At the r2SCAN+rVV10 shifted to the HSE06 gap level, RbAgH2Br4 [I222, orthorhombic] shows an energy at which direct absorption first reaches 1 per micrometre of 4.62 eV, a theoretical blueshift of the absorption onset from the bandgap of 0.33 eV, an energy at which direct absorption first reaches 10 per micrometre of 5.41 eV, a direct optical absorption coefficient α at λ = 589 nm of 0.00 per μm and an ideal solar cell efficiency η (thickness L = 0.5 μm, direct absorption) of 0.0 %. At the r2SCAN+rVV10 shifted to the HSE06 gap level, C2H10N2O12S4Zn3 [C2/c, monoclinic] shows an energy at which direct absorption first reaches 1 per micrometre of 6.41 eV, a theoretical blueshift of the absorption onset from the bandgap of 0.09 eV, an energy at which direct absorption first reaches 10 per micrometre of 6.63 eV, a direct optical absorption coefficient α at λ = 589 nm of 0.00 per μm and an ideal solar cell efficiency η (thickness L = 0.5 μm, direct absorption) of 0.0 %. At the r2SCAN shifted to the HSE06 gap level, the cesium strontium mercury fluoride Cs3SrHg2F9 [P-3m1, trigonal] shows an energy at which direct absorption first reaches 1 per micrometre of 4.21 eV, a theoretical blueshift of the absorption onset from the bandgap of 0.21 eV, an energy at which direct absorption first reaches 10 per micrometre of 5.92 eV, a direct optical absorption coefficient α at λ = 589 nm of 0.00 per μm and an ideal solar cell efficiency η (thickness L = 0.5 μm, direct absorption) of 0.0 %. According to r2SCAN shifted to the HSE06 gap, LiTlZrF6 [P-31c] has an energy at which direct absorption first reaches 1 per micrometre of 6.85 eV, a theoretical blueshift of the absorption onset from the bandgap of 0.15 eV, an energy at which direct absorption first reaches 10 per micrometre of 6.87 eV, a direct optical absorption coefficient α at λ = 589 nm of 0.00 per μm and an ideal solar cell efficiency η (thickness L = 0.5 μm, direct absorption) of 0.0 %. According to r2SCAN shifted to the HSE06 gap, CaPd(PO4)2 [P-3] has an energy at which direct absorption first reaches 1 per micrometre of 3.29 eV, a theoretical blueshift of the absorption onset from the bandgap of 0.13 eV, an energy at which direct absorption first reaches 10 per micrometre of 3.30 eV, a direct optical absorption coefficient α at λ = 589 nm of 0.00 per μm and an ideal solar cell efficiency η (thickness L = 0.5 μm, direct absorption) of 2.2 %. At the r2SCAN+rVV10 shifted to the HSE06 gap level, C16H36Ag2N8O8 [P-1, triclinic] shows an energy at which direct absorption first reaches 1 per micrometre of 5.20 eV, a theoretical blueshift of the absorption onset from the bandgap of 0.19 eV, an energy at which direct absorption first reaches 10 per micrometre of 6.10 eV, a direct optical absorption coefficient α at λ = 589 nm of 0.00 per μm and an ideal solar cell efficiency η (thickness L = 0.5 μm, direct absorption) of 0.0 %. At the r2SCAN+rVV10 shifted to the HSE06 gap level, ordered SrBr0.5Cl1.5 [Amm2, orthorhombic] shows an energy at which direct absorption first reaches 1 per micrometre of 6.51 eV, a theoretical blueshift of the absorption onset from the bandgap of 0.39 eV, an energy at which direct absorption first reaches 10 per micrometre of 7.20 eV, a direct optical absorption coefficient α at λ = 589 nm of 0.00 per μm and an ideal solar cell efficiency η (thickness L = 0.5 μm, direct absorption) of 0.0 %. According to r2SCAN+rVV10 shifted to the HSE06 gap, the cesium thallium indium bromide Cs3TlIn2Br6 [C2/m, monoclinic] has an energy at which direct absorption first reaches 1 per micrometre of 3.70 eV, a theoretical blueshift of the absorption onset from the bandgap of 0.43 eV, an energy at which direct absorption first reaches 10 per micrometre of 4.11 eV, a direct optical absorption coefficient α at λ = 589 nm of 0.00 per μm and an ideal solar cell efficiency η (thickness L = 0.5 μm, direct absorption) of 0.7 %. At the r2SCAN shifted to the HSE06 gap level, the sodium protactinium oxide Na3PaO4 [Cmmm, orthorhombic] shows an energy at which direct absorption first reaches 1 per micrometre of 5.61 eV, a theoretical blueshift of the absorption onset from the bandgap of 0.62 eV, an energy at which direct absorption first reaches 10 per micrometre of 6.25 eV, a direct optical absorption coefficient α at λ = 589 nm of 0.00 per μm and an ideal solar cell efficiency η (thickness L = 0.5 μm, direct absorption) of 0.0 %. According to r2SCAN+rVV10 shifted to the HSE06 gap, C26H36N2O2 [P-1, triclinic] has an energy at which direct absorption first reaches 1 per micrometre of 4.68 eV, a theoretical blueshift of the absorption onset from the bandgap of 0.04 eV, an energy at which direct absorption first reaches 10 per micrometre of 4.84 eV, a direct optical absorption coefficient α at λ = 589 nm of 0.00 per μm and an ideal solar cell efficiency η (thickness L = 0.5 μm, direct absorption) of 0.0 %. According to r2SCAN shifted to the HSE06 gap, the potassium lithium lead fluoride KLi2PbF8 [P-1, triclinic] has an energy at which direct absorption first reaches 1 per micrometre of 4.35 eV, a theoretical blueshift of the absorption onset from the bandgap of 0.10 eV, an energy at which direct absorption first reaches 10 per micrometre of 5.34 eV, a direct optical absorption coefficient α at λ = 589 nm of 0.00 per μm and an ideal solar cell efficiency η (thickness L = 0.5 μm, direct absorption) of 0.0 %. According to r2SCAN shifted to the HSE06 gap, Pb12Ta9O20F29 [I4/m, tetragonal] has an energy at which direct absorption first reaches 1 per micrometre of 4.79 eV, a theoretical blueshift of the absorption onset from the bandgap of 0.73 eV, an energy at which direct absorption first reaches 10 per micrometre of 5.13 eV, a direct optical absorption coefficient α at λ = 589 nm of 0.00 per μm and an ideal solar cell efficiency η (thickness L = 0.5 μm, direct absorption) of 0.0 %. According to r2SCAN+rVV10 shifted to the HSE06 gap, C18H20N4O8 [P-1, triclinic] has an energy at which direct absorption first reaches 1 per micrometre of 3.91 eV, a theoretical blueshift of the absorption onset from the bandgap of 0.90 eV, an energy at which direct absorption first reaches 10 per micrometre of 4.19 eV, a direct optical absorption coefficient α at λ = 589 nm of 0.00 per μm and an ideal solar cell efficiency η (thickness L = 0.5 μm, direct absorption) of 0.5 %. At the r2SCAN+rVV10 shifted to the HSE06 gap level, C12H30O24Sm2 [P-1, triclinic] (remark: 4f levels left out) shows an energy at which direct absorption first reaches 1 per micrometre of 5.11 eV, a theoretical blueshift of the absorption onset from the bandgap of 0.60 eV, an energy at which direct absorption first reaches 10 per micrometre of 5.28 eV, a direct optical absorption coefficient α at λ = 589 nm of 0.00 per μm and an ideal solar cell efficiency η (thickness L = 0.5 μm, direct absorption) of 0.0 %. According to r2SCAN+rVV10 shifted to the HSE06 gap, Ba4In2O7 [Cmcm] has an energy at which direct absorption first reaches 1 per micrometre of 3.06 eV, a theoretical blueshift of the absorption onset from the bandgap of 0.18 eV, an energy at which direct absorption first reaches 10 per micrometre of 4.34 eV, a direct optical absorption coefficient α at λ = 589 nm of 0.00 per μm and an ideal solar cell efficiency η (thickness L = 0.5 μm, direct absorption) of 3.6 %. According to r2SCAN shifted to the HSE06 gap + SOC, Cs2TlIBr2 [I4/mmm, tetragonal] has an energy at which direct absorption first reaches 1 per micrometre of 3.07 eV, a theoretical blueshift of the absorption onset from the bandgap of 0.00 eV, an energy at which direct absorption first reaches 10 per micrometre of 3.64 eV, a direct optical absorption coefficient α at λ = 589 nm of 0.00 per μm and an ideal solar cell efficiency η (thickness L = 0.5 μm, direct absorption) of 3.8 %. According to r2SCAN+rVV10 shifted to the HSE06 gap, C17H16O2S [P-1, triclinic] has an energy at which direct absorption first reaches 1 per micrometre of 3.88 eV, a theoretical blueshift of the absorption onset from the bandgap of 0.01 eV, an energy at which direct absorption first reaches 10 per micrometre of 3.88 eV, a direct optical absorption coefficient α at λ = 589 nm of 0.00 per μm and an ideal solar cell efficiency η (thickness L = 0.5 μm, direct absorption) of 0.1 %. According to r2SCAN shifted to the HSE06 gap + SOC, the thallium magnesium chloride Tl2Mg3Cl8 [C2/m, monoclinic] has an energy at which direct absorption first reaches 1 per micrometre of 5.02 eV, a theoretical blueshift of the absorption onset from the bandgap of 0.18 eV, an energy at which direct absorption first reaches 10 per micrometre of 5.16 eV, a direct optical absorption coefficient α at λ = 589 nm of 0.00 per μm and an ideal solar cell efficiency η (thickness L = 0.5 μm, direct absorption) of 0.0 %. At the r2SCAN+rVV10 shifted to the HSE06 gap level, FrSH [I4/m, tetragonal] shows an energy at which direct absorption first reaches 1 per micrometre of 4.43 eV, a theoretical blueshift of the absorption onset from the bandgap of 0.11 eV, an energy at which direct absorption first reaches 10 per micrometre of 4.91 eV, a direct optical absorption coefficient α at λ = 589 nm of 0.00 per μm and an ideal solar cell efficiency η (thickness L = 0.5 μm, direct absorption) of 0.0 %. According to r2SCAN shifted to the HSE06 gap, RaTiTeO6 [P-31c, trigonal] has an energy at which direct absorption first reaches 1 per micrometre of 4.80 eV, a theoretical blueshift of the absorption onset from the bandgap of 0.75 eV, an energy at which direct absorption first reaches 10 per micrometre of 5.15 eV, a direct optical absorption coefficient α at λ = 589 nm of 0.00 per μm and an ideal solar cell efficiency η (thickness L = 0.5 μm, direct absorption) of 0.0 %. At the r2SCAN shifted to the HSE06 gap level, the barium silver zirconium fluoride BaAgZr2F11 [I41/a, tetragonal] shows an energy at which direct absorption first reaches 1 per micrometre of 5.70 eV, a theoretical blueshift of the absorption onset from the bandgap of 0.01 eV, an energy at which direct absorption first reaches 10 per micrometre of 6.68 eV, a direct optical absorption coefficient α at λ = 589 nm of 0.00 per μm and an ideal solar cell efficiency η (thickness L = 0.5 μm, direct absorption) of 0.0 %. At the r2SCAN+rVV10 shifted to the HSE06 gap level, KNaHfCl6 [P-31c] shows an energy at which direct absorption first reaches 1 per micrometre of 5.78 eV, a theoretical blueshift of the absorption onset from the bandgap of 0.01 eV, an energy at which direct absorption first reaches 10 per micrometre of 5.83 eV, a direct optical absorption coefficient α at λ = 589 nm of 0.00 per μm and an ideal solar cell efficiency η (thickness L = 0.5 μm, direct absorption) of 0.0 %. At the r2SCAN+rVV10 shifted to the HSE06 gap level, SrMgCl4 [I41/a] shows an energy at which direct absorption first reaches 1 per micrometre of 6.75 eV, a theoretical blueshift of the absorption onset from the bandgap of 0.04 eV, an energy at which direct absorption first reaches 10 per micrometre of 7.51 eV, a direct optical absorption coefficient α at λ = 589 nm of 0.00 per μm and an ideal solar cell efficiency η (thickness L = 0.5 μm, direct absorption) of 0.0 %. According to r2SCAN shifted to the HSE06 gap, Sr2NdCu2NbO8 [I4/mcm, tetragonal] (remark: 4f levels left out) has an energy at which direct absorption first reaches 1 per micrometre of 3.17 eV, a theoretical blueshift of the absorption onset from the bandgap of 0.57 eV, an energy at which direct absorption first reaches 10 per micrometre of 3.30 eV, a direct optical absorption coefficient α at λ = 589 nm of 0.00 per μm and an ideal solar cell efficiency η (thickness L = 0.5 μm, direct absorption) of 2.3 %. At the r2SCAN+rVV10 shifted to the HSE06 gap level, Rb2Na3Br5 [C2/m] shows an energy at which direct absorption first reaches 1 per micrometre of 5.34 eV, a theoretical blueshift of the absorption onset from the bandgap of 0.11 eV, an energy at which direct absorption first reaches 10 per micrometre of 6.18 eV, a direct optical absorption coefficient α at λ = 589 nm of 0.00 per μm and an ideal solar cell efficiency η (thickness L = 0.5 μm, direct absorption) of 0.0 %. At the r2SCAN+rVV10 shifted to the HSE06 gap level, Cs2SnSe2S [C2/m, monoclinic] shows an energy at which direct absorption first reaches 1 per micrometre of 3.20 eV, a theoretical blueshift of the absorption onset from the bandgap of 0.20 eV, an energy at which direct absorption first reaches 10 per micrometre of 3.54 eV, a direct optical absorption coefficient α at λ = 589 nm of 0.00 per μm and an ideal solar cell efficiency η (thickness L = 0.5 μm, direct absorption) of 2.7 %. At the r2SCAN shifted to the HSE06 gap level, the lithium iron aluminum hydride LiFeAlH6 [P63, hexagonal] shows an energy at which direct absorption first reaches 1 per micrometre of 3.77 eV, a theoretical blueshift of the absorption onset from the bandgap of 0.27 eV, an energy at which direct absorption first reaches 10 per micrometre of 4.44 eV, a direct optical absorption coefficient α at λ = 589 nm of 0.00 per μm and an ideal solar cell efficiency η (thickness L = 0.5 μm, direct absorption) of 0.6 %. At the r2SCAN+U shifted to the HSE06 gap level, VP2O7 [C2/c, monoclinic] shows an energy at which direct absorption first reaches 1 per micrometre of 5.47 eV, a theoretical blueshift of the absorption onset from the bandgap of 1.19 eV, an energy at which direct absorption first reaches 10 per micrometre of 6.53 eV, a direct optical absorption coefficient α at λ = 589 nm of 0.00 per μm and an ideal solar cell efficiency η (thickness L = 0.5 μm, direct absorption) of 0.0 %. At the r2SCAN+rVV10 shifted to the HSE06 gap level, (NO2)AsF6 [C2/m, monoclinic] shows an energy at which direct absorption first reaches 1 per micrometre of 6.08 eV, a theoretical blueshift of the absorption onset from the bandgap of 0.11 eV, an energy at which direct absorption first reaches 10 per micrometre of 6.31 eV, a direct optical absorption coefficient α at λ = 589 nm of 0.00 per μm and an ideal solar cell efficiency η (thickness L = 0.5 μm, direct absorption) of 0.0 %. At the r2SCAN shifted to the HSE06 gap level, SrCa3N2Br2 [Pm, monoclinic] shows an energy at which direct absorption first reaches 1 per micrometre of 3.39 eV, a theoretical blueshift of the absorption onset from the bandgap of 0.07 eV, an energy at which direct absorption first reaches 10 per micrometre of 3.89 eV, a direct optical absorption coefficient α at λ = 589 nm of 0.00 per μm and an ideal solar cell efficiency η (thickness L = 0.5 μm, direct absorption) of 1.8 %. According to r2SCAN shifted to the HSE06 gap, the potassium lithium tin fluoride KLi2SnF8 [P-1, triclinic] has an energy at which direct absorption first reaches 1 per micrometre of 4.36 eV, a theoretical blueshift of the absorption onset from the bandgap of 0.05 eV, an energy at which direct absorption first reaches 10 per micrometre of 5.34 eV, a direct optical absorption coefficient α at λ = 589 nm of 0.00 per μm and an ideal solar cell efficiency η (thickness L = 0.5 μm, direct absorption) of 0.0 %. According to r2SCAN+rVV10 shifted to the HSE06 gap, MgGeBr4 [C2/m] has an energy at which direct absorption first reaches 1 per micrometre of 3.63 eV, a theoretical blueshift of the absorption onset from the bandgap of 0.29 eV, an energy at which direct absorption first reaches 10 per micrometre of 4.06 eV, a direct optical absorption coefficient α at λ = 589 nm of 0.00 per μm and an ideal solar cell efficiency η (thickness L = 0.5 μm, direct absorption) of 0.7 %.